First-principles data

compound & case & method & remark & solute trapping energy at the most stable trap site relative to an interstitial site in bulk W, negative if trapped [eV] \\
\hline
C at the Σ5 (001) twist grain boundary in bcc W & areal solute density 1/1.00 nm⁻² & RPBE & the same calculation in r2SCAN missed its lab check & -3.42 \\